First-principles data

Formula & System & Method & Remark & Result \\
\hline
AlN(000-1) covered with H & reaction AlCH3(g) + H* → AlH(CH3)* (insertion in a surface bond) at a surface N atom, 3/4-monolayer H on the top-layer atoms, 1.00 nm² in-plane cell & RPBE//r2SCAN+rVV10 & not checked against measurements & adsorption energy before reaction (negative if bound) -0.84 eV; reaction energy (from the separated reactants to the product) -2.11 eV \\
α-cristobalite SiO$_2$(101) with 2.4 OTMS and 2.4 OH per nm² & reaction O-H* + WF6 → O-WF5* + HF (first ligand exchange), slab area 1.63 nm² per cell & r2SCAN+rVV10 & not checked against measurements & adsorption energy before reaction (negative if bound) -0.37 eV; reaction energy (from the separated reactants to the separated products) 0.12 eV; reaction energy (from the separated reactants to the separated products, at the best site found) 0.04 eV; reaction energy (from the separated reactants to the adsorbed products, before desorption) -0.37 eV; desorption energy of the gaseous product 0.49 eV \\
Ge(111) surface with each topmost Ge atom bonded to one H atom & etch step (*Ge)GeH3 + H2O(g) → *GeH + GeH3(OH)(g) (H2O breaking the last Ge-Ge back bond), supercell cross-section 1.25 nm² & RPBE//r2SCAN+rVV10 & not checked against measurements & adsorption energy before reaction (negative if bound) 0.15 eV; reaction energy (from the separated reactants to the separated products) 0.33 eV; reaction energy (from the separated reactants to the adsorbed products, before desorption) 0.50 eV; desorption energy of the gaseous product -0.17 eV \\
4H-SiC(000-1), otherwise H-terminated & reaction BH3(g) → BH2* + H* (dissociative adsorption) at two neighbouring top atoms (bare C and bare C), periodic surface cell, 0.98 nm² & RPBE//r2SCAN+rVV10 & not checked against measurements; its electronic state is in doubt & adsorption energy before reaction (negative if bound) -1.09 eV \\
β-Si$_3$N$_4$(0001) slab covered with 6.0 F/nm² and 6.0 NH/nm² & etch step (*N)SiF3 + CH3F(g) → *N(CH3) + SiF4(g) (CH3F breaking the last Si-N back bond; once the site has reacted with 2 HF), supercell cross-section 1.50 nm² & HSE06-D3(BJ)//r2SCAN+rVV10 with a CCSD(T) cluster correction & not checked against measurements & adsorption energy before reaction (negative if bound) -0.35 eV; reaction energy (from the separated reactants to the separated products) -0.81 eV; reaction energy (from the separated reactants to the adsorbed products, before desorption) -1.13 eV; desorption energy of the gaseous product 0.32 eV \\
hydroxylated α-Al2O3(0001), with 15.3 bridging OH per nm² & reaction O-H* + Nb(OEt)5 → O-Nb(OEt)4* + EtOH (first ligand exchange), 1.37 nm² cell & rev-vdW-DF2//r2SCAN+rVV10 & not checked against measurements & adsorption energy before reaction (negative if bound) -1.82 eV; reaction energy (from the separated reactants to the separated products) -0.39 eV; reaction energy (from the separated reactants to the separated products, at the best site found) -1.04 eV; reaction energy (from the separated reactants to the adsorbed products, before desorption) -1.85 eV; desorption energy of the gaseous product 1.47 eV \\
H/diamond(111) & reaction NH2(g) + H* → NH3(g) (abstraction by a radical) at a surface C atom, periodic surface cell, 0.88 nm² & r2SCAN+rVV10 & not checked against measurements & adsorption energy before reaction (negative if bound) -0.19 eV; reaction energy (from the separated reactants to the separated products) -0.42 eV; reaction energy (from the separated reactants to the adsorbed products, before desorption) -0.65 eV; desorption energy of the gaseous product 0.24 eV \\
hydroxylated monoclinic HfO2(-111), with 2.3 terminal OH and 2.3 bridging OH per nm² & reaction O-H* + TiI4 → O-TiI3* + HI (first ligand exchange), 1.31 nm² cell & RPBE//r2SCAN+rVV10 & not checked against measurements & adsorption energy before reaction (negative if bound) 0.06 eV; reaction energy (from the separated reactants to the separated products) 0.27 eV; reaction energy (from the separated reactants to the separated products, at the best site found) -0.05 eV; reaction energy (from the separated reactants to the adsorbed products, before desorption) 0.28 eV; desorption energy of the gaseous product -0.01 eV \\
otherwise clean (10-10)-oriented GaN surface & reaction GaCl3(g) + NH2* → NH(GaCl2)* + HCl(g) (exchange with a surface group; the two bonds swap partners) at a surface Ga atom, adjacent N-H group, surface supercell of 1.32 nm² & rev-vdW-DF2//r2SCAN+rVV10 & not checked against measurements & adsorption energy before reaction (negative if bound) -2.53 eV \\
GaF3(01-12) at its fivefold site & ligand transfer F* + SOCl2 → Cl* + SOFCl, which hands Cl to a top Ga atom (originally bonded to 5 F), 2.01 nm² cell & RPBE//r2SCAN+rVV10 & not checked against measurements & adsorption energy before reaction (negative if bound) -0.14 eV; reaction energy (from the separated reactants to the adsorbed products, before desorption) 0.73 eV \\
adsorbate-free monoclinic WO$_3$(001) & reaction H2 → H* + H* (dissociative adsorption), periodic surface cell, 1.08 nm² & r2SCAN+rVV10 & not checked against measurements & adsorption energy before reaction (negative if bound) -0.19 eV; reaction energy (from the separated reactants to the product) 0.80 eV \\
amorphous InGaZnO$_4$ surface with 6.9 OH groups per square nanometer & reaction O-H* + SiH2I2 → O-SiH2I* + HI (first ligand exchange), slab area 1.16 nm² per cell & HSE06-D3(BJ)//r2SCAN+rVV10 & not checked against measurements; one patch of a glass that a learned potential made & adsorption energy before reaction (negative if bound) -1.34 eV; reaction energy (from the separated reactants to the separated products) -0.79 eV; reaction energy (from the separated reactants to the adsorbed products, before desorption) -1.41 eV; desorption energy of the gaseous product 0.62 eV \\